First-principles data

Q: What does r2SCAN+rVV10//rev-vdW-DF2 give for CH3F adsorbed on Co/Si-terminated CoSi2(110) (remark: the same calculation in rev-vdW-DF2 missed its lab check on binding energies)?
A: The free energy of adsorption with harmonic vibrational contributions at 200 °C and 10 Pa is 0.65 eV, the free energy of adsorption with harmonic vibrational contributions at 300 °C and 10 Pa is 0.84 eV and the free energy of adsorption with harmonic vibrational contributions at 400 °C and 10 Pa is 1.04 eV.

Task: estimate the RPBE//rev-vdW-DF2 result for HCHO on Al/Ru-terminated RuAl(110) (remark: the same calculation in rev-vdW-DF2 missed its lab check on binding energies).
Answer: free energy of adsorption with harmonic vibrational contributions at 200 °C and 10 Pa 0.37 eV, free energy of adsorption with harmonic vibrational contributions at 300 °C and 10 Pa 0.63 eV and free energy of adsorption with harmonic vibrational contributions at 400 °C and 10 Pa 0.89 eV

Q: What does optB88-vdW//rev-vdW-DF2 give for Al(MeCp)I2 adsorbed on Al-terminated D023-ZrAl3(110) (remark: the same calculation in rev-vdW-DF2 missed its lab check on binding energies; some starts fell apart, so it may be short-lived)?
A: The free energy of adsorption with harmonic vibrational contributions at 200 °C and 10 Pa is -1.10 eV, the free energy of adsorption with harmonic vibrational contributions at 300 °C and 10 Pa is -0.81 eV and the free energy of adsorption with harmonic vibrational contributions at 400 °C and 10 Pa is -0.53 eV.

Q: What does optB88-vdW//rev-vdW-DF2 give for CH4 adsorbate on Al/Cu-terminated η2-CuAl(001) slab (axes b < c < a) (remark: the same calculation in rev-vdW-DF2 missed its lab check on binding energies)?
A: The free energy of adsorption with harmonic vibrational contributions at 200 °C and 10 Pa is 0.61 eV, the free energy of adsorption with harmonic vibrational contributions at 300 °C and 10 Pa is 0.75 eV and the free energy of adsorption with harmonic vibrational contributions at 400 °C and 10 Pa is 0.89 eV.

Q: What does rev-vdW-DF2 give for Ir(CH2CHCHCH2)Cp adsorbed on Ir(100) (remark: this method missed its lab check on binding energies)?
A: The free energy of adsorption with harmonic vibrational contributions at 200 °C and 10 Pa is -0.21 eV, the free energy of adsorption with harmonic vibrational contributions at 300 °C and 10 Pa is 0.06 eV and the free energy of adsorption with harmonic vibrational contributions at 400 °C and 10 Pa is 0.32 eV.

Task: estimate the optB88-vdW//rev-vdW-DF2 result for H2O2 on the (0001) surface of cobalt (remark: the same calculation in rev-vdW-DF2 missed its lab check on binding energies; some starts fell apart, so it may be short-lived).
Answer: free energy of adsorption with harmonic vibrational contributions at 200 °C and 10 Pa 0.49 eV, free energy of adsorption with harmonic vibrational contributions at 300 °C and 10 Pa 0.71 eV and free energy of adsorption with harmonic vibrational contributions at 400 °C and 10 Pa 0.93 eV

Task: estimate the r2SCAN+rVV10//rev-vdW-DF2 result for Al-terminated NiAl(100) with an adsorbed I atom (remark: the same calculation in rev-vdW-DF2 missed its lab check on binding energies).
Answer: free energy of adsorption with harmonic vibrational contributions at 200 °C and 10 Pa -2.49 eV, free energy of adsorption with harmonic vibrational contributions at 300 °C and 10 Pa -2.29 eV and free energy of adsorption with harmonic vibrational contributions at 400 °C and 10 Pa -2.09 eV

Task: estimate the r2SCAN+rVV10//rev-vdW-DF2 result for cyclo[C(CH3)(SiCl3)CHCHCHCH] on the Si-terminated ZrSi2 (021) facet (axis convention c < a < b) (remark: the same calculation in rev-vdW-DF2 missed its lab check on binding energies).
Answer: free energy of adsorption with harmonic vibrational contributions at 200 °C and 10 Pa 0.19 eV, free energy of adsorption with harmonic vibrational contributions at 300 °C and 10 Pa 0.49 eV and free energy of adsorption with harmonic vibrational contributions at 400 °C and 10 Pa 0.79 eV

Q: What does r2SCAN+rVV10//rev-vdW-DF2 give for CH2CHCHCH2 adsorbed on Al-terminated Ni2Al3(10-11) (remark: the same calculation in rev-vdW-DF2 missed its lab check on binding energies)?
A: The free energy of adsorption with harmonic vibrational contributions at 200 °C and 10 Pa is -1.42 eV, the free energy of adsorption with harmonic vibrational contributions at 300 °C and 10 Pa is -1.13 eV and the free energy of adsorption with harmonic vibrational contributions at 400 °C and 10 Pa is -0.85 eV.

Task: estimate the optB88-vdW//rev-vdW-DF2 result for SiF2* on Si-terminated HfSi(210) (cell axes b < c < a) (remark: the same calculation in rev-vdW-DF2 missed its lab check on binding energies).
Answer: free energy of adsorption with harmonic vibrational contributions at 200 °C and 10 Pa -0.57 eV, free energy of adsorption with harmonic vibrational contributions at 300 °C and 10 Pa -0.32 eV and free energy of adsorption with harmonic vibrational contributions at 400 °C and 10 Pa -0.06 eV

Task: estimate the optB88-vdW//rev-vdW-DF2 result for MoOBr on Si-terminated Mo5Si3(110) (remark: the same calculation in rev-vdW-DF2 missed its lab check on binding energies).
Answer: free energy of adsorption with harmonic vibrational contributions at 200 °C and 10 Pa -3.49 eV, free energy of adsorption with harmonic vibrational contributions at 300 °C and 10 Pa -3.19 eV and free energy of adsorption with harmonic vibrational contributions at 400 °C and 10 Pa -2.89 eV

Q: What does r2SCAN+rVV10//rev-vdW-DF2 give for CH2CF2 on the (100) surface of rhodium (remark: the same calculation in rev-vdW-DF2 missed its lab check on binding energies)?
A: The free energy of adsorption with harmonic vibrational contributions at 200 °C and 10 Pa is -0.45 eV, the free energy of adsorption with harmonic vibrational contributions at 300 °C and 10 Pa is -0.19 eV and the free energy of adsorption with harmonic vibrational contributions at 400 °C and 10 Pa is 0.06 eV.